Calculated properties

[r2SCAN] tungsten hemiboride (I4/mcm), -0.75% strain applied along the [001] axis: electronic DOS in a window of about ±0.2 eV centered on the Fermi energy = 0.542 states/eV per atom, elastic strain energy = 0.949 meV atom⁻¹, longitudinal stress in uniaxial tension (+) or compression (−) = -3.126 GPa